- MgInBr3 (space group Pnma): r2SCAN with spin–orbit coupling r2SCAN gap with SOC 2.06 eV
- C₁₂H₁₄MoO₃Si (space group P-1): r2SCAN with spin–orbit coupling r2SCAN gap with SOC 3.02 eV